Calculated properties

Calculations on Cl substituting for Cu at the Σ5 (310)[001] symmetric tilt grain boundary in fcc Cu (one Cl atom per 0.20 nm² of boundary, pulled along its normal at 0 K with the lateral lattice held, 40-site bicrystal 3.6 Å across at its narrowest with boundaries 12 Å apart, strain counted from the clean bicrystal's length, tension positive) with RPBE (remark: not fully relaxed) yield a normal stress at 12% strain of 3.2 GPa, a normal stress at 15% strain of 3.7 GPa and a normal stress at 18% strain of 3.6 GPa.